decomposition of adsorbed C6H6 to an adsorbed CCHCHCHCHCH ring and an adsorbed hydrogen atom on Ru(10-11)
functional: r2SCAN+rVV10//rev-vdW-DF2
remark: not checked against measurements
ΔE_rxn (species adsorbed separately): -0.11 eV

bare Mo(110) surface, reaction GaMe3 → GaMe2* + Me* (GaMe3 = trimethylgallium) at a full inhibitor layer of aniline (bound by aniline → C6H6N* + ½ H2; 2.6 per nm²), less one molecule per cell,, lateral cell area: 1.54 nm²
functional: optB88-vdW//r2SCAN+rVV10
remark: not checked against measurements
reaction energy with the products still adsorbed, referenced to the separated reactants: -2.11 eV